With r2SCAN shifted to the HSE06 gap, we obtain for RbK3Cr2O8 (P-3m1, trigonal) a static index of refraction (electronic only) of 1.78, an electronic dielectric constant of 3.15, a refractive index n (λ = 589 nm) of 1.83, a long-wavelength Δn of 0.028, a Δn(589 nm) of 0.031 and an Abbe value of 20.
Calculations on C14H26CdN2O14S2 (P-1) with r2SCAN+rVV10 shifted to the HSE06 gap yield a direct absorption onset at α = 1 μm⁻¹ of 3.61 eV, a calculated blueshift of the absorption onset from the bandgap of 0.22 eV, a direct absorption onset at α = 10 μm⁻¹ of 3.61 eV, a linear absorption coefficient (direct transitions, 589 nm) of 0.00 per μm and a limiting efficiency of a 0.5-micrometre-thick solar cell based on the direct absorption spectrum of 0.8 %.
With r2SCAN, we obtain for Ba4CuGa4 (P42/nmc, tetragonal) a mean Bader basin volume V_Bader of Ba of 33.8 Å³, a mean Bader basin volume V_Bader of Cu of 19.8 Å³ and a mean Bader basin volume V_Bader of Ga of 33.3 Å³.
Calculations on Rb2SnI5 (Cm, monoclinic) with r2SCAN+rVV10 yield a formation enthalpy of -1.01 eV per atom.